Task: estimate the r²SCAN+rVV10 result for TlGaOS (Pca21).
Answer: electric field gradient Vzz at O -9.72 ×10²¹ V/m², oxygen electric field gradient (EFG) asymmetry parameter 0.13, O quadrupolar coupling constant CQ (absolute value) 6.02 MHz, highest pure quadrupole resonance frequency of oxygen 1.80 MHz, electric field gradient Vzz at S 9.67 ×10²¹ V/m² and sulfur electric field gradient (EFG) asymmetry parameter 0.22